First-principles data

Crystal & Space group & Case & measured & Theory & Remark & Result \\
\hline
Li$_2$Mg$_2$In & R3m & - & - & PBEsol & - & mass per unit volume 2.95 g/cm^3; electronic density of states at the Fermi level N(E$_F$) 0.28 per eV per atom \\
Ag$_2$TiOF$_4$ & Pnma & - & - & an independent-particle absorption spectrum (r2SCAN+rVV10, shifted to HSE06's gap) & - & double refraction for 589 nm light 0.117; RI at 589 nm 1.93; computed blueshift of the optical absorption onset from the electronic band gap 0.10 eV \\
KAlH$_2$F$_2$ & P4/mmm & gap: HSE06, wavelength: 589, thickness: 500 & - & r2SCAN+rVV10 with independent particles and HSE06's gap, where absorption reaches 1 per μm & by direct transitions alone, 0.35 eV above the indirect gap & E(α = 1 μm⁻¹) 5.91 eV \\
MgPt & P4/mmm & wavelength: 633, thickness: 10 & - & r2SCAN & - & chroma 2; flat-surface solar absorptance 31 %; T$_{vis}$ (10 nm film) 26 %; spectral width of the hyperbolic region 0.00 eV \\
Zr$_2$CS MAX phase & - & - & - & r2SCAN & - & degree of current spin polarization (negative when minority-spin dominated) 0.0 % \\
MgSnO$_3$ & Pna2$_1$ & - & MgSnO3 (phase not stated): optical gap 3.38 eV (film, direct allowed, spray-deposited from 1:1 Mg:Sn solution, annealed at 500 C, Tauc plot) & r2SCAN & - & computed band-gap energy 3.09 eV \\
Hg3In & Pm-3m & - & - & PBEsol & - & mass per unit volume 12.42 g/cm^3; electronic density of states at the Fermi level N(E$_F$) 0.28 per eV per atom \\
Li$_2$BC & R3m & wavelength: 633, thickness: 10 & - & PBE & - & lowest plasma energy E$_p$ over electric-field directions 2.73 eV; optical transmission window width above the lowest-energy plasmon 0.34 eV; spectral reflectance at 633 nm 66 %; −ε′/ε″ (633 nm) 2.80; lightness L* 77; a* (CIE 1976 L*a*b*) 4 \\
SrAs$_2$ & I4/mmm & - & - & r2SCAN+rVV10 & - & heat of formation -0.73 eV per atom \\
Pd3CuH2 & R-3m & - & - & r2SCAN & - & mass per unit volume 10.36 g/cm^3; cohesive energy E$_c$ 3.53 eV per atom; electronic density of states at the Fermi level N(E$_F$) 0.254 per eV per atom \\
CdGeO$_3$ ilmenite & - & - & - & r2SCAN & - & m*$_{DOS}$,e 0.23 m_0; electron effective mass in the lightest direction 0.22 m_0; electron effective mass in the heaviest direction 0.24 m_0; splitting between the lowest and next conduction bands at the conduction band minimum 4.30 eV; DOS effective mass m$_d$* for holes 11.23 m_0; minimum eigenvalue of the hole effective-mass tensor 2.32 m_0 \\
ThSn & Fm$\bar{3}$m & - & - & r2SCAN+rVV10 & - & mass per unit volume 8.91 g/cm^3; cohesive energy E$_c$ 5.54 eV per atom; electronic density of states at the Fermi level N(E$_F$) 0.279 per eV per atom \\
Zr$_6$FeAl$_2$ & P$\bar{6}$2m & - & - & PBEsol & - & magnetic moment per atom 0.00 μB/atom \\
RbUO$_3$Cl & P2$_1$/m & - & - & r2SCAN & - & heat of formation -2.93 eV per atom \\
SrAu$_2$Ge$_2$ & I4/mmm & - & - & r2SCAN & - & flat-surface solar absorptance 43 %; −ε′/ε″ (633 nm) 0.00; spectral reflectance at 633 nm 43 %; luminous transmittance in daylight (10 nm film) 29 %; difference in %R between polarizations (λ = 633 nm) 0 points; ratio of the second-largest to the largest principal plasma energy 0.75 \\
Cs$_2$Pt & P$\bar{3}$m1 & - & - & a calculation of effective masses (r2SCAN on HSE06+D3's structure, without spin-orbit coupling) & - & direction-averaged hole mass 2.41 m_0; m*$_{DOS}$,e 0.99 m_0; electron effective mass in the lightest direction 0.65 m_0; electron effective mass in the heaviest direction 0.70 m_0; splitting between the lowest and next conduction bands at the conduction band minimum 1.68 eV; DOS effective mass m$_d$* for holes 8.06 m_0 \\